| Formula | Symmetry | Method | Remark | Result | observed |
|---|---|---|---|---|---|
| Heusler GaMnCo2 | Fm-3m, no. 225 | AM05 | - | DOS within ~0.2 eV of E_F 0.566 states/eV per atom; Fermi-surface average of v_F 1.874 10⁵ m/s; spin polarization P close to the Fermi level 73.86 %; maximum site-projected spin moment 2.661 Bohr magnetons | ordered moment = 3 μB (L21, for Mn) |
| Zr4C | Pm-3m, no. 221 | PET-OMat-S (machine-learned potential) | without LO-TO splitting | highest phonon wavenumber at q = 0 (without LO–TO splitting) 490 cm^-1 | - |